First-principles data

We ran HSE on a (001)-oriented Zn2HgMg2Se5 surface (space group I-4m2, tetragonal) (terminated by a half-occupied layer of Hg over Se, from the bulk band edges) and found that its electron affinity is 3.9 eV.
When a (101)-oriented stannite-type CFTSe surface (terminated by a half-occupied layer of Sn over Se, from the bulk band edges) is calculated with HSE, the electron affinity is 4.7 eV.
We ran HSE on a (11-23)-oriented huntite-type samarium ferroborate surface (terminated by O (out of BO) over a half-occupied layer of B, Sm, a half-occupied layer of O, O, O, a half-occupied layer of Fe, BO, 2 O, a half-occupied layer of O and Fe, from the bulk band edges) (remark: 4f levels left out) and found that its electron affinity is 4.0 eV.
When a (001)-oriented V3CaO8 surface (space group C2/m, monoclinic) (terminated by a half-occupied layer of Ca over O, from the bulk band edges) is calculated with r2SCAN+U, the electron affinity is 4.2 eV.
When a (102)-oriented X1-lanthanum oxyorthosilicate surface (terminated by 2 O over O, from the bulk band edges) is calculated with HSE, the electron affinity is 0.9 eV.
We ran r²SCAN on a (102)-oriented Bi2TbO4Br surface (space group P4/mmm, tetragonal) (terminated by O over O and Bi, from the bulk band edges) (remark: 4f levels left out) and found that its electron affinity is 4.2 eV.
We ran r²SCAN on the (10-14) surface of GaAl3O6 (space group R-3) (ending in 4 O over GaAl3, from the bulk band edges) and found that its electron affinity is 1.4 eV.
We ran HSE on a (311)-oriented InAuZr surface (space group F-43m, cubic) (terminated by In over Zr, from the bulk band edges) and found that its electron affinity is 3.8 eV.
We ran r2SCAN+rVV10 on the (011) surface of Ge3F8 (space group P21/c) (ending in Ge over F, from the bulk band edges) and found that its electron affinity is 3.3 eV.
We ran HSE on the (010) surface of patronite VS4 (space group C2/c) (ending in S over 2 S, from the bulk band edges) and found that its electron affinity is 3.3 eV.
When a (100)-oriented gallium vanadate surface (space group C2/m, monoclinic) (terminated by O over V, from the bulk band edges) is calculated with HSE, the electron affinity is 6.3 eV.
When a (010)-oriented SnSiS3 surface (space group P2_1/c, monoclinic) (terminated by S over Sn, from the bulk band edges) is calculated with HSE, the electron affinity is 3.6 eV.